Formula, Symmetry, System, Method, Remark, Result
GaInSTe, P-3m1, "nanosheet, 3-layer stack", r2SCAN+D3(BJ), -, theoretical band gap 0.25 eV
Pb5S2Se3, Immm, "(010) surface, 12.1 Å film", PBEsol, -, theoretical smallest direct gap 0.922 eV
GaMnGe, P4/nmm, "Nb atom occupying a Ge lattice site (Nb_{Ge}), site fraction 1/8", r2SCAN+rVV10, -, density of states within about 0.4 eV of the Fermi level 0.471 states/eV per atom; spin polarisation near the Fermi level -23.28 %; net spin moment of the cell 24.26 μB; largest spin moment on one atom 3.506 μB
LaLiGe₂, Pnma, "As atom occupying a Ge lattice site (As_{Ge}) (4-fold site), site fraction 1/16", r2SCAN, -, substitution energy -0.37 eV
Zn₂La₃Sr(101) surface, P4/mmm, 14.5 Å thick film, r2SCAN, -, surface energy 0.81 J/m2
In₄Cu₂Au, -, "(100)-cut slab, around 11 Å in thickness, indices relative to the ordered structure's axes, outermost In exchanged for Ag", PBEsol, -, mean distance to the nearest neighbour 2.617 Å; height between the outermost atoms 9.525 Å; distance from a replaced site to the nearest atom of the rest of the film 2.577 Å
SbVO₄(001) surface, P2₁/c, 5.2 Å thick film, r2SCAN, not the ground state, largest spin moment on one atom 0.000 μB
TaTi₂(10-11) surface, P6/mmm, 9.1 Å thick film, HSE06, doubtful: a label or description may not fit the structure that was computed, work function 4.55 eV